Calculated properties

Hf4ZrS10 (C2/m), sheet, 1 layer
functional: LDA
remark: doubtful: it includes the strain energy of another functional's geometry
E_f: -1.74 eV per atom

GaAl3B2As5P (Cm)
functional: PBE+D3(BJ)+SOC
remark: doubtful: it includes the strain energy of another functional's geometry
E_f: -0.15 eV per atom

marcasite-type RuTe2 (Pnnm)
functional: PBEsol
E_f: -0.35 eV per atom
observed: RuTe2 (pyrite type, Pa-3): formation enthalpy -179 kJ/mol (298 K)

YGa3O6 (R3)
functional: SevenNet-l3i5 (machine-learned potential)
E_f: -2.20 eV per atom